DFT results

Formula  Symmetry  Theory  Result
Br6 Ca1 Na1 Sc1  #163  r2SCAN+rVV10 shifted to the HSE06 gap  threshold energy for direct absorption of 1 per micrometer 4.61 eV; calculated blueshift of the absorption onset from the bandgap 0.12 eV; threshold energy for direct absorption of 10 per micrometer 4.68 eV; absorption coefficient at 589 nm from direct transitions 0.00 per μm; ideal solar cell efficiency η (thickness L = 0.5 μm, direct absorption) 0.0 %
Ba1 Ge1 In3  #107  DFT (r2SCAN)  magnitude of CQ(Ge) 8.03 MHz; maximum germanium nuclear quadrupole resonance (NQR) frequency 1.34 MHz